Computed values

FeCoPd₂B₂ (iron cobalt palladium boride) (Fmm2, no. 42), at the lattice parameters of FeCoNi₂B₂ by PBEsol => magnetization M 0.3 μ_B/atom